When the As_{N}–Be_{Ga} complex in gallium mononitride is calculated with HSE06 (remark: As_N–Be_Ga(+4) can rearrange into a lower defect; As_N–Be_Ga(+4) has rearranged away from the named sites; As_N–Be_Ga(+4) may not be converged; As_N–Be_Ga can rearrange into a lower defect; shallow levels aren't counted), the highest stable charge state is 4 e.